{"compound": "rhombohedral As1 F1 Mo1", "space_group": "R3m, no. 160", "system": "uniaxially strained by +2.25% along [1-100]", "method": "DFT (LDA)", "volume [Å^3/atom]": 15}